formula & symmetry & case & theory & remark & substitution energy [eV] \\
\hline
hexagonal CaLaPd$_{4}$Ge$_{2}$ & P$\bar{6}$m2, hexagonal & Al$_\text{Ge}$ defect, substitution level 1/8 & DFT-PBEsol & - & -0.26 \\
MgGaAlO4 & C2/m & Sn substituting for Ga, 1 in 6 & DFT (LDA) & doubtful: it includes the strain energy of another functional's geometry & 3.52 \\
triclinic ordered PbSn$_{2}$S$_{0.5}$Se$_{2.5}$ & P1, triclinic & Bi$_\text{Se}$ defect (site 3 of 5), substitution level 1/10 & PET-OMAD-S (machine-learned potential) & - & 1.55 \\
trigonal HfTi$_{2}$SnS$_{8}$ & P3m1, trigonal & P$_\text{S}$ defect (site 6 of 8), substitution level 1/24 & HSE06+D3(BJ) & doubtful & 2.60 \\
rhombohedral In$_{3}$Se$_{4}$ & R$\bar{3}$m, rhombohedral & Lu$_\text{In}$ defect (6-fold site), substitution level 1/12 & rVV10 & - & -2.54 \\
rhombohedral Ti$_{3}$TaC$_{2}$N$_{2}$ & R$\bar{3}$m, rhombohedral & Nb$_\text{Ta}$ defect, substitution level 1/4 & DFT-r2SCAN & - & 0.19 \\
fluorite-type PtSn2 & Fm-3m & Ta substituting for Sn, 1 in 16 & optB88-vdW & doubtful & 0.03 \\
rhombohedral Zr$_{2}$Nb$_{3}$Fe & R$\bar{3}$m, rhombohedral & Mo$_\text{Fe}$ defect, substitution level 1/4 & DFT-HSE06 & doubtful: it includes the strain energy of another functional's geometry & -1.10 \\
Ga₂SSeTe & Cm, monoclinic & point defect Cl_{S}, 1 in 6 & DFT (LDA) & doubtful: it includes the strain energy of another functional's geometry & 0.68 \\
tetragonal ZrV$_{2}$Ga$_{4}$ & I4/mmm, tetragonal & Hf$_\text{Zr}$ defect, substitution level 1/4 & MACE-MPA-0 (machine-learned potential) & - & 0.39 \\
cubic PdCuAl$_{2}$ & Fm$\bar{3}$m, cubic & Co$_\text{Pd}$ defect, substitution level 1/8 & DFT-PBEsol & - & 0.66 \\
monoclinic HfRu$_{2}$FeC & P2/m, monoclinic & Zr$_\text{Hf}$ defect, substitution level 1/6 & DFT-HSE06 & - & 0.14 \\
trigonal ordered In$_{0.25}$Ga$_{0.75}$As & P3m1, trigonal & Si$_\text{In}$ defect, substitution level 1/4 & PET-OMAD-S (machine-learned potential) & - & 0.26 \\
triclinic ordered Sn$_{0.5}$Ge$_{0.4375}$Si$_{0.0625}$ & P1, triclinic & Pb$_\text{Sn}$ defect (site 3 of 8), substitution level 1/16 & vdW-DF-cx & doubtful: it includes the strain energy of another functional's geometry & 0.66 \\
monoclinic RhNiCu$_{2}$Al$_{4}$ & C2, monoclinic & Fe$_\text{Ni}$ defect, substitution level 1/4 & DFT-r2SCAN & - & 0.80 \\
wolframite-type GaTaO4 & P2/c & Ag substituting for Ta, 1 in 8 & DFT-r2SCAN & - & 13.20 \\
orthorhombic La$_{2}$TiRh$_{4}$Si$_{3}$ & C222, orthorhombic & Zn$_\text{Si}$ defect (4-fold site), substitution level 1/9 & DFT-r2SCAN & - & 1.27 \\
orthorhombic ordered Ga$_{0.75}$Al$_{0.25}$P$_{0.75}$As$_{0.25}$ & Pmm2, orthorhombic & Te$_\text{P}$ defect (site 3 of 6), substitution level 1/12 & MACE-MPA-0 (machine-learned potential) & - & 0.42 \\
PtPd3Ni4Si8 & Pm & Co substituting for Ni (10-fold site), 1 in 8 & SevenNet-l3i5 (machine-learned potential) & - & 0.01 \\
Sr2Au5Al5 & Pmmm & Pd substituting for Au (next to 6 Al), 1 in 10 & DFT-HSE06 & - & -0.75 \\
tetragonal BaGa$_{3}$Al$_{4}$ & P4/mmm, tetragonal & Ge$_\text{Ga}$ defect (8-fold site), substitution level 1/24 & BEEF-vdW & doubtful: it includes the strain energy of another functional's geometry & 0.23 \\
cubic RuFeAl$_{2}$ & Fm$\bar{3}$m, cubic & Ge$_\text{Al}$ defect, substitution level 1/16 & MS-B86bl & doubtful: it includes the strain energy of another functional's geometry & -1.19 \\
tetragonal ordered Ba$_{0.5}$Ca$_{0.5}$Au & P4/mmm, tetragonal & Sr$_\text{Ca}$ defect, substitution level 1/8 & r2SCAN+SOC & - & 0.15 \\
triclinic Ga$_{3}$BAs$_{4}$ & P1, triclinic & Te$_\text{B}$ defect, substitution level 1/4 & DFT-PBEsol & - & 0.79 \\